Crystal	Space group	Theory	Result
Ba₂YAg₅S₆ (barium yttrium silver sulfide)	#12	r²SCAN	mean net atomic charge of Ag from Bader analysis 0.34 e; mean net atomic charge of Ba from Bader analysis 1.49 e; mean net atomic charge of Y from Bader analysis 2.04 e; mean net atomic charge of S from Bader analysis -1.12 e
Na₃U₂PuS₆ (sodium uranium plutonium sulfide)	#12	r²SCAN	mean net atomic charge of Na from Bader analysis 0.87 e; mean net atomic charge of U from Bader analysis 1.95 e; mean net atomic charge of Pu from Bader analysis 1.71 e; mean net atomic charge of S from Bader analysis -1.37 e
MgMn₄O₈ (magnesium manganese oxide)	#44	r2SCAN+U	mean net atomic charge of Mg from Bader analysis 1.76 e; mean net atomic charge of Mn from Bader analysis 1.90 e; mean net atomic charge of O from Bader analysis -1.17 e
C₁₀H₁₂Cl₂N₂	#14	r2SCAN+rVV10	mean net atomic charge of C from Bader analysis 0.05 e; mean net atomic charge of H from Bader analysis 0.29 e; mean net atomic charge of N from Bader analysis -1.20 e; mean net atomic charge of Cl from Bader analysis -0.75 e
Li₄BeN₂ (lithium beryllium nitride)	#166	r²SCAN	mean net atomic charge of Li from Bader analysis 0.86 e; mean net atomic charge of Be from Bader analysis 1.62 e; mean net atomic charge of N from Bader analysis -2.53 e
Zn2PI	I-42d	r2SCAN+rVV10	mean net atomic charge of Zn from Bader analysis 0.68 e; mean net atomic charge of P from Bader analysis -0.87 e; mean net atomic charge of I from Bader analysis -0.48 e
LiTlPtF₆ (lithium thallium platinum fluoride)	#163	r²SCAN	mean net atomic charge of Li from Bader analysis 0.92 e; mean net atomic charge of Tl from Bader analysis 0.95 e; mean net atomic charge of Pt from Bader analysis 2.01 e; mean net atomic charge of F from Bader analysis -0.65 e
Ge1 O6 Si1 Sn1	#149	r²SCAN	mean net atomic charge of Sn from Bader analysis 2.66 e; mean net atomic charge of Ge from Bader analysis 2.59 e; mean net atomic charge of Si from Bader analysis 3.33 e; mean net atomic charge of O from Bader analysis -1.43 e
BaNd₂S₄ (barium neodymium sulfide)	#62	r2SCAN+rVV10	mean net atomic charge of Ba from Bader analysis 1.48 e; mean net atomic charge of Nd from Bader analysis 1.96 e; mean net atomic charge of S from Bader analysis -1.35 e
C22H28I2N4O2PtS2	P-1	r2SCAN+rVV10	mean net atomic charge of N from Bader analysis -1.31 e; mean net atomic charge of H from Bader analysis 0.11 e; mean net atomic charge of Pt from Bader analysis 0.08 e; mean net atomic charge of C from Bader analysis 0.23 e; mean net atomic charge of O from Bader analysis -1.21 e; mean net atomic charge of S from Bader analysis 0.12 e
BaNpO₃ (barium neptunium oxide)	#62	r2SCAN+U	mean net atomic charge of Ba from Bader analysis 1.57 e; mean net atomic charge of Np from Bader analysis 2.47 e; mean net atomic charge of O from Bader analysis -1.34 e
Eu2 La1 Pb3 Pd1 Pt2	#38	r²SCAN	mean net atomic charge of La from Bader analysis 1.53 e; mean net atomic charge of Eu from Bader analysis 1.34 e; mean net atomic charge of Pd from Bader analysis -0.76 e; mean net atomic charge of Pt from Bader analysis -1.43 e; mean net atomic charge of Pb from Bader analysis -0.20 e
Bi2O2(AsO4)	P21/c	r²SCAN	mean net atomic charge of Bi from Bader analysis 2.13 e; mean net atomic charge of As from Bader analysis 2.81 e; mean net atomic charge of O from Bader analysis -1.18 e
CaYCo₄P₄ (calcium yttrium cobalt phosphide)	#123	r²SCAN	mean net atomic charge of Ca from Bader analysis 1.37 e; mean net atomic charge of Y from Bader analysis 1.72 e; mean net atomic charge of Co from Bader analysis 0.02 e; mean net atomic charge of P from Bader analysis -0.79 e
NpIr₂P₂ (neptunium iridium phosphide)	#129	r²SCAN	mean net atomic charge of Np from Bader analysis 1.62 e; mean net atomic charge of Ir from Bader analysis -0.61 e; mean net atomic charge of P from Bader analysis -0.20 e
Cl2 Co1 O3 Sb2	#2	r2SCAN+U+rVV10	mean net atomic charge of Co from Bader analysis 1.39 e; mean net atomic charge of Sb from Bader analysis 1.93 e; mean net atomic charge of O from Bader analysis -1.29 e; mean net atomic charge of Cl from Bader analysis -0.69 e
BaAg₂S₂ (barium silver sulfide)	#139	r²SCAN	mean net atomic charge of Ag from Bader analysis 0.32 e; mean net atomic charge of Ba from Bader analysis 1.49 e; mean net atomic charge of S from Bader analysis -1.07 e
C4H5GdN2O7S	P21/c	r2SCAN+rVV10	mean net atomic charge of Gd from Bader analysis 2.30 e; mean net atomic charge of C from Bader analysis 0.93 e; mean net atomic charge of O from Bader analysis -1.36 e; mean net atomic charge of N from Bader analysis -1.33 e; mean net atomic charge of H from Bader analysis 0.42 e; mean net atomic charge of S from Bader analysis 4.09 e
CrMoO3	R-3	r2SCAN+U	mean net atomic charge of Cr from Bader analysis 1.86 e; mean net atomic charge of Mo from Bader analysis 1.94 e; mean net atomic charge of O from Bader analysis -1.27 e
LaY2Cu4Ga2	C2/m	r²SCAN	mean net atomic charge of La from Bader analysis 1.33 e; mean net atomic charge of Y from Bader analysis 1.57 e; mean net atomic charge of Cu from Bader analysis -0.77 e; mean net atomic charge of Ga from Bader analysis -0.70 e
CsRbCdI₄ (cesium rubidium cadmium iodide)	#11	r2SCAN+rVV10	mean net atomic charge of Cs from Bader analysis 0.84 e; mean net atomic charge of Rb from Bader analysis 0.84 e; mean net atomic charge of Cd from Bader analysis 0.78 e; mean net atomic charge of I from Bader analysis -0.62 e
C₂₀H₃₆Cl₂CuN₁₂O₈	#2	r2SCAN+rVV10	mean net atomic charge of Cu from Bader analysis 1.07 e; mean net atomic charge of C from Bader analysis 0.44 e; mean net atomic charge of O from Bader analysis -1.06 e; mean net atomic charge of N from Bader analysis -1.09 e; mean net atomic charge of H from Bader analysis 0.14 e; mean net atomic charge of Cl from Bader analysis 3.30 e
Ca₃Zn₂In₄ intermetallic	#12	r²SCAN	mean net atomic charge of Ca from Bader analysis 1.36 e; mean net atomic charge of Zn from Bader analysis -0.52 e; mean net atomic charge of In from Bader analysis -0.75 e
P1 S5 Zr4	#12	r²SCAN	mean net atomic charge of Zr from Bader analysis 1.97 e; mean net atomic charge of P from Bader analysis -1.90 e; mean net atomic charge of S from Bader analysis -1.19 e
LaIrPN	P4/nmm	r²SCAN	mean net atomic charge of La from Bader analysis 1.73 e; mean net atomic charge of Ir from Bader analysis -0.51 e; mean net atomic charge of P from Bader analysis 0.77 e; mean net atomic charge of N from Bader analysis -1.99 e
Ca₄ReN₅ (calcium rhenium nitride)	#79	r²SCAN	mean net atomic charge of Ca from Bader analysis 1.45 e; mean net atomic charge of Re from Bader analysis 2.27 e; mean net atomic charge of N from Bader analysis -1.61 e
C₁₇H₁₁NO₄	#2	r2SCAN+rVV10	mean net atomic charge of C from Bader analysis 0.30 e; mean net atomic charge of H from Bader analysis 0.09 e; mean net atomic charge of O from Bader analysis -1.19 e; mean net atomic charge of N from Bader analysis -1.27 e
Al2 Ir2 Mn1 Ti2 Zn1	#115	r²SCAN	mean net atomic charge of Ti from Bader analysis 1.45 e; mean net atomic charge of Mn from Bader analysis -0.45 e; mean net atomic charge of Ir from Bader analysis -2.98 e; mean net atomic charge of Zn from Bader analysis -0.30 e; mean net atomic charge of Al from Bader analysis 1.91 e
Sr₂RuTaO₆ (strontium ruthenium tantalum oxide)	#12	r²SCAN	mean net atomic charge of Sr from Bader analysis 1.64 e; mean net atomic charge of Ru from Bader analysis 1.60 e; mean net atomic charge of Ta from Bader analysis 2.91 e; mean net atomic charge of O from Bader analysis -1.30 e
C₂H₁₂FN₆O₃P	#8	r2SCAN+rVV10	mean net atomic charge of C from Bader analysis 1.85 e; mean net atomic charge of H from Bader analysis 0.50 e; mean net atomic charge of P from Bader analysis 3.87 e; mean net atomic charge of O from Bader analysis -1.55 e; mean net atomic charge of N from Bader analysis -1.34 e; mean net atomic charge of F from Bader analysis -0.85 e
SrRh₂SnSb (strontium rhodium tin antimonide)	#129	r²SCAN	mean net atomic charge of Sr from Bader analysis 1.42 e; mean net atomic charge of Rh from Bader analysis -0.87 e; mean net atomic charge of Sn from Bader analysis 0.21 e; mean net atomic charge of Sb from Bader analysis 0.11 e
YPtSn₃ intermetallic	#107	r²SCAN	mean net atomic charge of Y from Bader analysis 1.68 e; mean net atomic charge of Pt from Bader analysis -1.43 e; mean net atomic charge of Sn from Bader analysis -0.08 e